Simulation summary

| crystal | space group | case | method | remark | result |
|---|---|---|---|---|---|
| A15 Nb3Ir | - | Ge incorporated on the Nb sublattice (Ge_Nb), 1 of 24 replaced | TM | - | density of states within about 0.4 eV of the Fermi energy 0.727 states/eV per atom |
| monoclinic S4 Ta1 Te2 W2 | Cm, #8 | - | rev-vdW-DF2 | - | density of states within about 0.4 eV of the Fermi energy 0.390 states/eV per atom |
| tetragonal In1 Rh2 Zr2 | P4/mbm, #127 | neutral Rh-on-In antisite (Rh_In), 30-atom supercell | BEEF-vdW | - | density of states within about 0.4 eV of the Fermi energy 0.696 states/eV per atom |
| orthorhombic Au4 Y2 Zn5 | Fmmm, #69 | neutral Zn-site vacancy (V_Zn) (site 1 of 3), 33-atom supercell | r²SCAN | - | density of states within about 0.4 eV of the Fermi energy 0.357 states/eV per atom |
| Pd6Cu2B | Fm-3m | Ag substituting for Pd, 1 in 24 | HISS | doubtful | density of states within about 0.4 eV of the Fermi energy 0.239 states/eV per atom |
| tetragonal As1 Se3 Y4 | I4/mmm, #139 | Zr incorporated on the Y sublattice (Zr_Y) (next to 2 As and 4 Se), 1 of 16 replaced | TM | - | density of states within about 0.4 eV of the Fermi energy 0.443 states/eV per atom |
| rhombohedral Ni3 Si4 | R-3m, #166 | Al incorporated on the Si sublattice (Al_Si) (6-fold site), 1 of 16 replaced | GGA-PBEsol | - | density of states within about 0.4 eV of the Fermi energy 0.319 states/eV per atom |
| monoclinic Mo1 Pt4 | C2/m, #12 | Zn incorporated on the Pt sublattice (Zn_Pt), 1 of 24 replaced | HSE | - | density of states within about 0.4 eV of the Fermi energy 0.554 states/eV per atom |
| monoclinic B4 Ni5 Pd3 | Cm, #8 | - | rSCAN | - | density of states within about 0.4 eV of the Fermi energy 0.425 states/eV per atom |
| monoclinic Ge3 Ni1 Pd3 Pt2 | Pm, #6 | - | AM05 | - | density of states within about 0.4 eV of the Fermi energy 0.273 states/eV per atom |
| monoclinic Te3 Zr1 | P21/m, #11 | Se incorporated on the Te sublattice (Se_Te) (site 3 of 3), 1 of 24 replaced | r²SCAN | - | density of states within about 0.4 eV of the Fermi energy 0.265 states/eV per atom |
| tetragonal Al2 Fe1 Mn1 Rh4 | P4/mmm, #123 | - | DFT-LDA | - | density of states within about 0.4 eV of the Fermi energy 0.682 states/eV per atom; spin polarisation in the vicinity of the Fermi level -24.47 %; max. atomic spin moment m_s 3.489 Bohr magnetons |
| trigonal Mo2 Se2 Ta1 Te4 | P3m1, #156 | neutral Te-site vacancy (V_Te) (site 4 of 4), 36-atom supercell | rev-vdW-DF2 | - | density of states within about 0.4 eV of the Fermi energy 0.480 states/eV per atom |
| τ-Co23B6 | - | As incorporated on the Co sublattice (As_Co) (next to 3 B), 1 of 23 replaced | r²SCAN | - | density of states within about 0.4 eV of the Fermi energy 0.840 states/eV per atom; spin polarisation in the vicinity of the Fermi level -62.86 %; total spin magnetic moment of the cell 33.73 Bohr magnetons; max. atomic spin moment m_s 2.297 Bohr magnetons |
| trigonal Cu1 Sc3 Si2 Zn3 | P31m, #157 | - | r²SCAN | - | density of states within about 0.4 eV of the Fermi energy 0.282 states/eV per atom |
| ZrTiN | Pmmn | P substituting for N, 1 in 8 | GGA-PBEsol | - | density of states within about 0.4 eV of the Fermi energy 0.676 states/eV per atom |